First-principles data

C14H18BrNOS in P2_1, #4 / HSE / theoretical lowest direct bandgap: 4.73 eV / theoretical band gap including spin-orbit coupling: 4.68 eV
PdTi4S8 in F-43m, #216 / r²SCAN / electronic DOS at the Fermi energy: 0.16 per eV per atom